DFT results

| Formula | Space group | System | Theory | Remark | Result |
|---|---|---|---|---|---|
| BiNaY | I4/mmm, #139 | - | PBEsol | - | formation energy -0.46 eV per atom |
| Sr2MgH6 | P-3m1 | (10-10) surface, 14.1 Å film | PET-OMAD-S (machine-learned potential) | - | surface formation energy 0.69 J m-2 |
| LaPd2Al2 | P4/nmm | (100) surface, 4.4 Å film | PBEsol | - | electronic density of states near the Fermi level (within about 0.2 eV) 0.690 states/eV per atom |
| Pb4S2SeTe (11-20) | R3m, #160 | 4.4 Å slab | PBE | - | ionisation energy 4.83 eV |
| MoSeTe3W | Pm, #6 | ultrathin sheet, N = 2 layers | PBE0@PBE | doubtful | CBM depth below vacuum 3.46 eV |
| Ga4Al2AsN3P2 | C2 | - | PET-OMAD-S (machine-learned potential) | - | polycrystalline P-wave velocity 6.521 km s⁻¹; S-wave velocity of the polycrystalline material 3.639 km s⁻¹; Debye temperature ΘD from the average sound velocity 486.3 K |
| Al8As5P3 | Cm, #8 | neutral Vac_As defect (site 1 of 5), simulation box of 32 atoms | PBE+D3(BJ) | doubtful | net magnetic moment of the simulation cell (spin only) 0.111 Bohr magnetons; maximum spin magnetic moment on a single atom 0.014 Bohr magnetons |
| Hf2S3Zr | R32, #155 | - | PBE | - | volume 17.4 Å³/atom |